First-principles data

Compound  Symmetry  Case  Theory  Remark  Result
CoGa$_{2}$  P4/mmm  -1% isotropic strain within the (110) plane  r2SCAN  -  atomic volume 14 Å3/atom
Pd$_{7}$Ga  Fm$\bar{3}$m  -  LDA  -  N(E) within ~0.2 eV of E$_{F}$ 1.383 states/eV per atom
Cr3Si-type trimolybdenum silicide  -  -  PBEsol  without LO-TO splitting  highest-frequency Γ mode without LO–TO splitting 339 cm^-1
AgHg2InSe4  I-42m  -  rev-vdW-DF2  without LO-TO splitting  highest-frequency Γ mode without LO–TO splitting 191 cm^-1
ordered RbNa$_{0.5}$Li$_{0.5}$S  P$\bar{4}$m2  -  DD-PBE0  -  calculated smallest direct gap 4.642 eV
RbMgSbI6  P312  -  r2SCAN  -  softest optical mode frequency at q = 0 (negative if unstable) 24.72 cm^-1; ε$_{∞}$ (isotropic average) 4.013; long-wavelength refractive index n$_{∞}$ averaged over polarisation directions 2.003; birefringence Δn (n$_{e}$ − n$_{o}$) -0.274
TaRu$_{4}$Al$_{3}$  P4/mmm  -  LDA  doubtful: it includes the strain energy of another functional's geometry  ΔE$_{f}$ -0.7 eV atom⁻¹
Nb6As5P  P-62m  -  r2SCAN  -  atomic volume 17 Å3/atom
Mg2CdZnO4  R-3m  +1% uniaxial strain along [0001]  PBEsol  -  mean transverse strain ε$_{trans}$ -0.254 %
TiHfTaGe$_{6}$  P2  at 3 gigapascals  r2SCAN  -  atomic volume 16 Å3/atom
ordered Rb$_{0.8}$K$_{0.2}$H  R$\bar{3}$m  cell parameters taken from Cs$_{4}$KH$_{5}$  PBEsol  without LO-TO splitting  highest-frequency Γ mode without LO–TO splitting 661 cm^-1
ZrSn$_{2}$S$_{4}$Se$_{2}$  P3m1  at 3 gigapascals  r²SCAN+D3(BJ)  -  lattice constant a 3.669 Å; cell parameter along the c axis 17.07 Å; mass density 5.132 g/cm^3; average nearest-neighbour interatomic distance 2.581 Å; shortest Zr–neighbor distance in the first coordination shell 2.539 Å; longest Zr bond length in the first coordination shell 2.672 Å